Computed values

r2SCAN predicts that Cl substituting for Ir at the Σ5 (310)[001] symmetric tilt grain boundary in CsCl-type IrAl (substituting for Ir 1.2 Å from the boundary plane, one solute atom per 0.85 nm²) (remark: not checked against measurements; the solute relaxes over 1 Å off that site) has an E_seg vs. substitutional solute in bulk IrAl (E_seg < 0: segregation favored) of -1.98 eV.